Simulation summary

[r²SCAN and HSE06] Gd₃CuSiS₇ (P6₃, hexagonal): strongest infrared line wavenumber = 255 cm-1, intensity of the strongest IR band = 1331 km/mol, total integrated IR intensity = 5130 km/mol, highest polar LO phonon frequency = 572 cm-1